Computed values

crystal	symmetry	functional	softest optical mode frequency at q = 0 (negative if unstable) [cm⁻¹]
trigonal SnSi7C8	P3m1	SevenNet-l3i5 (machine-learned potential)	70.42